Computed values

Compound; Symmetry; System; Method; Result; measured
intermetallic VPt8; I4/mmm, no. 139; -; r2SCAN; "ρ 19.85 g/cm3; formation energy with respect to competing phases -31 meV/atom; cohesive energy 5.86 eV/atom; DOS(EF) 1.05 per eV per atom"; -
zirconium tantalum nitride Zr23TaN12; Pmm2, no. 25; -; r2SCAN; "ρ 7.06 g/cm3; formation energy with respect to competing phases 14 meV/atom; cohesive energy 6.81 eV/atom; DOS(EF) 0.42 per eV per atom"; -
intermetallic W26Os; Im-3m, no. 229; no spin; r2SCAN; "ρ 19.29 g/cm3; cohesive energy 7.94 eV/atom; DOS(EF) 0.488 per eV per atom"; -
CdCo15(CO3)16; R-3; -; r2SCAN+U; "ρ 4.28 g/cm3; formation energy with respect to competing phases 3 meV/atom"; -
rh-indium oxide; -; -; r2SCAN; "ρ 7.23 g/cm3; formation energy with respect to competing phases 21 meV/atom; cohesive energy 4.47 eV/atom"; "density = 7.31 g/cm³ (rhombohedral); In2O3 (Ia-3): cohesive energy = 4.49 eV per atom"
ordered In0.125Al0.875Ta2O6; Fmmm, no. 69; -; r2SCAN; "ρ 8.40 g/cm3; formation energy with respect to competing phases 66 meV/atom; cohesive energy 7.05 eV/atom"; -
C16 RhZr2; -; -; r2SCAN; "ρ 7.94 g/cm3; cohesive energy 6.19 eV/atom; DOS(EF) 1.345 per eV per atom"; -
AsTa3Te3; P6_3/m, no. 176; -; PBEsol; "ρ 10.27 g/cm3; formation energy with respect to competing phases 7 meV/atom; DOS(EF) 0.26 per eV per atom"; -
α-ThSi2-type lanthanum disilicide; -; -; PBEsol; "ρ 5.14 g/cm3; formation energy with respect to competing phases -26 meV/atom; DOS(EF) 0.55 per eV per atom"; density = 5.14 g/cm³ (X-ray)
strontium scandium oxide Sr2Sc2O5; C2/m, no. 12; -; r2SCAN; "ρ 4.55 g/cm3; formation energy with respect to competing phases 86 meV/atom; cohesive energy 6.27 eV/atom"; -
Sr5Cu2N4; P4/ncc; -; r2SCAN; "ρ 4.43 g/cm3; formation energy with respect to competing phases 9 meV/atom; cohesive energy 3.88 eV/atom"; -
Li4Rh8SbTe3; Pm-3m, no. 221; -; r2SCAN+rVV10; "ρ 9.68 g/cm3; formation energy with respect to competing phases 128 meV/atom; cohesive energy 4.40 eV/atom; DOS(EF) 0.47 per eV per atom"; -
gadolinium tungsten germanide GdWGe; P4/nmm, no. 129; -; r2SCAN; "ρ 11.34 g/cm3; formation energy with respect to competing phases 202 meV/atom; cohesive energy 5.70 eV/atom; DOS(EF) 0.49 per eV per atom"; -
thulium nickel arsenide TmNi3As2; C2/m, no. 12; -; r2SCAN+rVV10; "ρ 9.61 g/cm3; formation energy with respect to competing phases 4 meV/atom; DOS(EF) 0.47 per eV per atom"; -
orthorhombic germanium monosulfide; -; -; r2SCAN+D4; "ρ 4.09 g/cm3; formation energy with respect to competing phases 16 meV/atom"; density = 4.24 g/cm³ (single crystal, 298 K)
barium digermanate (BaGe2O5); Cmce, no. 64; -; r2SCAN; "ρ 6.13 g/cm3; formation energy with respect to competing phases 29 meV/atom; cohesive energy 5.24 eV/atom"; -
AsSmTe; Pnma, no. 62; -; HSE06+D3; "ρ 7.90 g/cm3; formation energy with respect to competing phases -117 meV/atom"; -
intermetallic Ti4MnRu3; P4/mmm, no. 123; -; r2SCAN; "ρ 7.92 g/cm3; formation energy with respect to competing phases 4 meV/atom; cohesive energy 5.76 eV/atom; DOS(EF) 0.31 per eV per atom"; -
intermetallic Zr2Ni3; Cmcm, no. 63; -; r2SCAN; "ρ 7.94 g/cm3; formation energy with respect to competing phases 94 meV/atom; cohesive energy 5.41 eV/atom; DOS(EF) 0.64 per eV per atom"; Zr2Ni3 (amorphous): density = 7.81 g/cm³
Heusler Ni2ScSn; -; -; r2SCAN; "ρ 7.80 g/cm3; formation energy with respect to competing phases 5 meV/atom; cohesive energy 4.68 eV/atom; DOS(EF) 0.57 per eV per atom"; -
Sn5Te6; R-3m; -; HSE06; "ρ 6.34 g/cm3; formation energy with respect to competing phases 12 meV/atom"; -
Cs2(OH)Cl; P21/m; -; r2SCAN+rVV10; "ρ 4.22 g/cm3; formation energy with respect to competing phases 31 meV/atom; cohesive energy 3.40 eV/atom"; -
intermetallic Mg5In3; Fmmm, no. 69; -; r2SCAN+rVV10; "ρ 4.34 g/cm3; formation energy with respect to competing phases 9 meV/atom; cohesive energy 2.25 eV/atom; DOS(EF) 0.35 per eV per atom"; -
(H3O)4HfRuF12; P-1; -; r2SCAN+rVV10; "ρ 3.32 g/cm3; formation energy with respect to competing phases 26 meV/atom; cohesive energy 4.03 eV/atom"; -
As8In9N; P1, no. 1; -; r2SCAN; "ρ 5.69 g/cm3; formation energy with respect to competing phases 53 meV/atom; cohesive energy 3.05 eV/atom; DOS(EF) 0.00 per eV per atom"; -
barium platinum arsenide BaPtAs2; Cmcm, no. 63; -; r2SCAN; "ρ 8.52 g/cm3; formation energy with respect to competing phases 27 meV/atom; cohesive energy 4.33 eV/atom; DOS(EF) 0.32 per eV per atom"; -
pyrite platinum diphosphide; -; -; r2SCAN; "ρ 9.10 g/cm3; formation energy with respect to competing phases -352 meV/atom; cohesive energy 4.94 eV/atom"; density = 9.238 g/cm³ (300 K)
Ca7PtSn4Se16; P-1; -; HSEsol; "ρ 4.79 g/cm3; formation energy with respect to competing phases 96 meV/atom"; -
titanium iron germanide Ti16Fe15Ge; Fm-3m, no. 225; -; r2SCAN; "ρ 6.38 g/cm3; formation energy with respect to competing phases 34 meV/atom; cohesive energy 4.89 eV/atom; DOS(EF) 0.68 per eV per atom"; -
chalcopyrite silver indium sulfide; -; -; r2SCAN; "ρ 4.84 g/cm3; formation energy with respect to competing phases -32 meV/atom; cohesive energy 3.36 eV/atom"; density = 5 g/cm³ (chalcopyrite, X-ray)
Sr16Co7InNb8O48; Fm-3m; -; r2SCAN+U; "ρ 5.96 g/cm3; formation energy with respect to competing phases 14 meV/atom"; -
intermetallic Sc6Cd5Al; Cmmm, no. 65; -; r2SCAN; "ρ 5.55 g/cm3; formation energy with respect to competing phases 4 meV/atom; cohesive energy 3.10 eV/atom; DOS(EF) 0.83 per eV per atom"; -